N on Si's site near the interface of pseudomorphic Si0.75Ge0.25 on Si(001), d = 0.3 Å into Si from interface 1, 4 bonded Si neighbours by HISS (remark: one site in one model; shallow levels aren't counted) -> stable charge with the Fermi level at the VBM of Si0.75Ge0.25 1 e, stable charge with the Fermi level at the CBM of Si0.75Ge0.25 -1 e
Sb on Si's site near the interface of SiO2 on Si0.75Ge0.25(001) strained to Si, within a-SiO2, 1.7 Å beyond interface 1, first shell of 4 O by r2SCAN meta-GGA (remark: one site in one model; shallow levels aren't counted; includes a wider rearrangement of the stack) -> stable charge with the Fermi level at the VBM of Si0.75Ge0.25 0.00 e, stable charge with the Fermi level at the CBM of Si0.75Ge0.25 -1 e
S-on-Si substitution near the interface of HfO2/SiO2 on Si0.75Ge0.25(001) coherently strained to Si, depth 2.5 Å in Si0.75Ge0.25 from interface 1, upper Si0.75Ge0.25(001)/SiO2 interface by TASK (remark: one site in one model; shallow levels aren't counted; includes a wider rearrangement of the stack) -> stable charge with the Fermi level at the VBM of Si0.75Ge0.25 1 e, stable charge with the Fermi level at the CBM of Si0.75Ge0.25 0.00 e